Crystal & Symmetry & System & Functional & Result \\
\hline
Si2CN4 & Aea2 & B on Si's site & r2SCAN & distance of the B atom from the lattice site, charge 0 0.70 Å \\
monoclinic Al7GaN8 & Cm & point defect B_Ga, chemically ordered alloy & r2SCAN & distance of the B atom from the lattice site, charge +1 0.51 Å \\